First-principles data

| Formula | Symmetry | Case | Method | Remark | Formation enthalpy [eV/atom] |
|---|---|---|---|---|---|
| VBiTe | Pmn2_1 | - | LDA | not the ground state | -0.03 |
| In3AlSbPAs2 | Cm | - | PET-MAD-S 1.6 (machine-learned potential) | - | -0.35 |
| RhIn2 | I4/mcm | - | r2SCAN | doubtful | -0.42 |
| manganese hexafluorozirconate | R-3 | - | BLYP | doubtful: it includes the strain energy of another functional's geometry | -3.43 |
| Ti2ZrZn3 | P4/mmm | - | AM05 | doubtful: it includes the strain energy of another functional's geometry | -0.22 |
| CdLa3O | Pm-3m | - | vdW-DF2 | - | -1.46 |
| Au2GeTe3 | Cmc21 | - | r2SCAN+D3(BJ) | doubtful: the cells may differ in a second way, such as a distortion that only some of them made, so their differences needn't come from the stated change | 0.03 |
| Mo2RuNi | P4/mmm | - | LDA | - | -0.04 |
| Ti6In2ON | Fm-3m | - | r2SCAN | doubtful: it includes the strain energy of another functional's geometry | -1.10 |
| LaY2Cd | Pmm2 | - | MS-PBEl | doubtful: it includes the strain energy of another functional's geometry | -0.09 |
| SrCaSF2 | P4/mmm | 2 + 2 superlattice | SevenNet-l3i5+D3(BJ) (machine-learned potential) | - | -3.26 |
| RbBiSTe | R3m | - | MACE-MPA-0 (machine-learned potential) | - | -0.70 |